Simulation summary

At the r2SCAN+rVV10 on rescaled r2SCAN geometries level, vacancy-trapped chlorine in niobium metal (Nb) (Im-3m) (equilibrium vacancies, 1 bar Cl2, compound formation excluded) (remark: not checked against measurements) shows a base-10 logarithm of the solid solubility of chlorine at 100 °C in atoms per matrix atom of -14.3, a base-10 logarithm of the solid solubility of chlorine at 400 °C in atoms per matrix atom of -9.5 and a base-10 logarithm of the solid solubility of chlorine at 800 °C in atoms per matrix atom of -7.1. At the r2SCAN on HSE06 geometries level, the (Na_{Mg}–B_{Mg}) defect complex in periclase (magnesia) (charge -1, spin 1/2, about Cs symmetry, nucleus: O with 1 B at 1.57 Å and 5 Mg at 2.08 to 2.32 Å, 1.57 Å from the atom with the most spin) (remark: in a test radical the isotropic part was over 25% off the all-electron value) shows an isotropic hyperfine interaction with the oxygen-17 nucleus of -73.5 MHz and an anisotropic ¹⁷O hyperfine coupling constant b (A∥ = a + 2b) of -5.51 MHz. According to PBEsol, Al/Cl co-substituted polar orthorhombic ZrO2, Al at 3.12% of the cation sublattice and Cl at 1.56% of the anion sublattice (0 GPa, Zr31AlO63Cl quasirandom supercell, single configuration, single domain, 1-axis on the long axis, 3-axis on the polarization vector as defined from cubic fluorite) (remark: not checked against measurements) has a stiffness coefficient C44 of 80 GPa, a stiffness coefficient C55 of 73 GPa and a stiffness coefficient C66 of 110 GPa. According to r2SCAN with HSE06 band edges, the point defect Ce_{B} in Al7BN8 (Cm) (ordered structure, atoms exchanged with the bulk elements) (remark: not converged with the cell's size; not checked against measurements) has a defect formation energy with EF halfway between the VBM and CBM of -0.76 eV and a favored charge state for the Fermi level at the gap center of 1 e. According to r2SCAN+rVV10, HBr adsorbed on GaAs(100)-(2×2), ending in As-S pairs (coverage 0.78 per nm², intact) has an adsorbate net charge from Bader analysis of -0.06 e and a vacuum-level change caused by the adsorbate of 0.08 eV. According to HSE06, the point defect Ru_{i} in magnesium aluminum oxide spinel (Fd-3m) has a closest ruthenium–oxygen distance, charge state -2 of 2.06 Å. At the r²SCAN level, an In atom (bonded to 6 O and 1 H; to 7 O without the defect; 2.29 Å from the defect) at an O vacancy holding two H (charge 0; as two H on metals; the missing O was bonded to 1 In and 2 Ga; nearest metals Ga at 2.0 Å, Ga at 2.1 Å, In at 2.4 Å, In at 2.9 Å and Ga at 3.6 Å) in amorphous In-Ga oxide (In:Ga = 2:1) (remark: not checked against measurements; a learned potential made the glass; with the core hole its sign may differ) shows an initial-state In 1s binding energy relative to the average for indium in the defect-free film of 0.18 eV and an In 1s binding energy shift without final-state effects, relative to the same atom in the absence of the defect of 0.14 eV. At the r²SCAN level, Ge on Al's site in alpha-Al2O3 (R-3c) (net spin 0 μB at charge +1 and 1 μB at charge 0) (remark: one charge is never the lowest (negative U); such barriers missed their lab check, and real ones can be far lower) shows a classical hole capture barrier at charge 0 from the configuration coordinate diagram of 1.65 eV.